First-principles data

LiGa2V3O8 (R-3m); HSE; theoretical direct band gap: 2.90 eV; volumetric mass density: 5.02 g cm⁻³; energy relative to competing phases: -21 meV per atom